Calculated properties

r2SCAN + SOC gives hole transport in orthorhombic K2 O2 Sn1 (P212121, No. 19) a Seebeck coefficient at 600 K (doping 1e+18 per cm³) of 676 μV/K, a Seebeck coefficient at 600 K (doping 1e+19 per cm³) of 478 μV/K, a Seebeck coefficient at 600 K (doping 1e+20 per cm³) of 284 μV/K and a Seebeck coefficient at 600 K (doping 1e+21 per cm³) of 110 μV/K.

r²SCAN gives wurtzite BeS (P63mc, No. 186) a rms displacement at 298 K (Be, c) of 0.084 Å, a rms displacement at 298 K (Be, perpendicular to c) of 0.084 Å, a rms displacement at 298 K (S, c) of 0.069 Å and a rms displacement at 298 K (S, perpendicular to c) of 0.070 Å.

r²SCAN gives monoclinic H3 Li1 O6 Se2 (Pc, No. 7) a mean phonon frequency (Li) of 307 cm-1, a mean phonon frequency (H) of 1552 cm-1, a mean phonon frequency (Se) of 242 cm-1 and a mean phonon frequency (O) of 425 cm-1.

r2SCAN+U predicts that CaTaWO6 (P42nm) (at 600 K) has a frequency below which heat is carried in 100 nm grains (50%) of 74 cm-1 and a frequency below which heat is carried in 100 nm grains (90%) of 259 cm-1.